Within HSE06, the Y_Hf–F_O complex in monoclinic HfO₂ (charge +1, spin 1/2, on the O site with 3 Hf at a mean 2.08 Å, about C1 symmetry, nucleus: Hf with 7 O at 2.06 to 2.18 Å, 2.13 Å from the atom with the most spin) (remark: the isotropic part lacks core polarization) is found to have an isotropic ¹⁷⁷Hf hyperfine coupling a of -20.8 MHz and an axial ¹⁷⁷Hf hyperfine coupling b (A∥ = a + 2b) of 0.84 MHz.

Hf(NEtMe)4 adsorbed on hydroxylated β-Ga2O3(010), with 5.8 terminal OH and 5.8 bridging OH per nm² (molecularly adsorbed at 0.49 per nm²) was studied in RPBE-D3//r2SCAN+rVV10 (remark: not checked against measurements; at best metastable, as a reacted form is lower in r2SCAN+rVV10), where its adsorption energy (negative if bound) equals -1.17 eV.

Within ωB97M-V//ωB97X-D3(BJ), the gas-phase dissociation Mg(OH)(dmap)⁺ (rearranged) → Mg(OH)⁺ + dmap (dmap: 1-dimethylamino-2-propoxo) (remark: not checked against measurements) is found to have a dissociation energy at 0 K of 4.20 eV.

An In atom (bonded to 5 O; to 6 O without the defect; 2.67 Å from the defect) at an O vacancy with one H 3.6 Å away (charge -1; as H on metal; the missing O was bonded to 2 In, 1 Ga and 1 Zn; the metals nearest to the vacant site are Zn at 1.8 Å, In at 1.8 Å, Zn at 2.5 Å, In at 2.7 Å and In at 3.5 Å) in amorphous In-Ga-Zn-O (In:Ga:Zn = 4:1:1) was studied in r²SCAN (remark: such values missed their lab check, which had only other elements; a learned potential made the glass; it may ionize in a larger cell; metals trap two of the electrons, and in HSE06 such forms are almost never as stable as charge +1), where its quadrupole coupling C_Q of ¹¹⁵In equals 205 MHz and its field-gradient asymmetry η equals 0.07.